Simulation summary

Formula; Symmetry; System; Method; Remark; Result
MoNbSe4; P-6m2; Cl-on-Se substitution (Cl_Se) (next to 3 Nb), 25% Cl; LDA; doubtful: the average over energy may be far from the value at the Fermi level itself, and can even change the other way; density of states within about 0.4 eV of the Fermi level 0.032 states/eV per atom
PTaC2; -; Mg-on-P substitution (Mg_P) (4-fold site) in a sheet, 1 in 8; optB88-vdW; -; density of states within about 0.4 eV of the Fermi level 0.277 states/eV per atom
In2NAs; R3m; neutral H interstitial, under -2% of biaxial strain in the (0001) plane (on the ordered crystal's own axes), 28-atom cell; PBE+D3; -; density of states within about 0.4 eV of the Fermi level 0.224 states/eV per atom
ordered Mo0.875W0.125; Im-3m; Ta-on-W substitution (Ta_W), 1 in 4; PBE; -; density of states within about 0.4 eV of the Fermi level 0.623 states/eV per atom
TiIrO4; Cmmm; -; r2SCAN; -; density of states within about 0.4 eV of the Fermi level 0.363 states/eV per atom
C14 CaMg2; -; neutral vacant Mg site (Va_Mg) (6-fold site), 36-atom cell; r2SCAN; -; density of states within about 0.4 eV of the Fermi level 0.615 states/eV per atom
rutile MoO2; P4_2/mnm; neutral vacant O site (Va_O), 24-atom cell; LAK; -; "density of states within about 0.4 eV of the Fermi level 0.326 states/eV per atom; spin polarisation near the Fermi level 62.80 %; net spin moment of the cell 9.522 μB; largest spin moment on one atom 1.990 μB"
SrCuP; P6_3/mmc; neutral vacant P site (Va_P), 24-atom cell; PBEsol; -; density of states within about 0.4 eV of the Fermi level 0.265 states/eV per atom
Cr3Si; Pm-3n; neutral Si vacancy, 32-atom cell; PBEsol; -; density of states within about 0.4 eV of the Fermi level 0.679 states/eV per atom
YVAs4; Pmn2_1; -; LDA; -; density of states within about 0.4 eV of the Fermi level 0.360 states/eV per atom
Hf2ZrScSi2Ge2; Pm; -; LDA; -; density of states within about 0.4 eV of the Fermi level 0.393 states/eV per atom
C15 HfZn2; Fd-3m; neutral vacant Zn site (Va_Zn), 24-atom cell; PBEsol; doubtful: the average over energy may be far from the value at the Fermi level itself, and can even change the other way; density of states within about 0.4 eV of the Fermi level 0.959 states/eV per atom
Sb2AsS2; C2/m; neutral interstitial As (As_i), 30-atom cell; PBEsol; -; density of states within about 0.4 eV of the Fermi level 0.192 states/eV per atom
CuAl; R-3m; Mn-on-Cu substitution (Mn_Cu), 1 in 16; PBEsol; -; "density of states within about 0.4 eV of the Fermi level 0.361 states/eV per atom; spin polarisation near the Fermi level -4.01 %; net spin moment of the cell 2.763 μB; largest spin moment on one atom 2.586 μB"
A15 Mo3Pt; Pm-3n; Au substituting for Pt, 25% Au; rev-vdW-DF2; -; density of states within about 0.4 eV of the Fermi level 0.880 states/eV per atom
LiTa2S4; -; neutral vacant Ta site (Va_Ta) in a sheet, 28-atom cell; RPBE; -; density of states within about 0.4 eV of the Fermi level 0.334 states/eV per atom